Computed values

YScTe3 (space group P21/m, No. 11); r²SCAN+rVV10; m_e*: 0.77 m₀
C2H6N10 (space group P-1, No. 2); r²SCAN+rVV10; m_e*: 8.60 m₀